Simulation summary

formula & symmetry & system & theory & frequency of the highest optical mode at Γ in the computed cell [cm^-1] \\
\hline
MoSeTe & - & 2D sheet & PBE & 313.2 \\
ordered Hf$_{0.5}$Ti$_{0.5}$O$_{2}$ & Pmc2$_{1}$ & - & PBEsol & 979.7 \\